First-principles data

Crystal & Case & Functional & Remark & Result \\
\hline
gas-phase ligand-exchange reaction VOCl$_3$ + Zn(C$_2$H$_5$)$_2$ → VO(C$_2$H$_5$)Cl$_2$ + Zn(C$_2$H$_5$)Cl & - & ωB97X-D3(BJ) & - & V-C distance (new bond, first product) 1.98 angstrom; Mayer bond order (MBO) of the newly formed V–C bond in the first product 1.10; q$_{Hirshfeld}$(V) in product 1 0.46 e; Zn-Cl distance (new bond, second product) 2.11 angstrom; BO_Mayer(Zn–Cl) of the new bond in product 2 1.02; Zn Hirshfeld charge (product 2) 0.50 e \\
gaseous VCp & name: (cyclopentadienyl)vanadium & ωB97X-D3(BJ) & - & centre-to-ligand V–C distance 2.289 angstrom \\
gaseous V(nPr)Cl3 & - & PBE0-D3(BJ) & - & V-C bond length (central atom to ligand) 1.969 angstrom; min. d(V-Cl) (central atom–ligand) 2.146 angstrom; longest V-Cl bond length, centre to ligand 2.166 angstrom; partial charge on the central V from IAO population analysis 1.19 e; Bader partial charge on the V centre 1.79 e \\
gaseous VEtCl3⁻ & triplet, anion of: trichloro(ethyl)vanadium & ωB97X-D3(BJ) & - & centre-to-ligand V–C distance 2.036 angstrom; centre-to-ligand V–Cl distance 2.269 angstrom; carbon–vanadium–chlorine angle 106 °; ∠Cl–V–Cl 113 ° \\
gaseous VMe4 & - & PBE0-D3(BJ) & - & V-C bond length (central atom to ligand) 2.007 angstrom; partial charge on the central V from IAO population analysis 1.34 e; Bader partial charge on the V centre 1.74 e \\
gaseous [VPh4]2 & - & PBE0-D3(BJ) & a ground state's spin is unsure & V-C bond length (central atom to ligand) 2.004 angstrom; partial charge on the central V from IAO population analysis 1.24 e; Bader partial charge on the V centre 1.74 e; through-space distance between the two central atoms 5.243 angstrom \\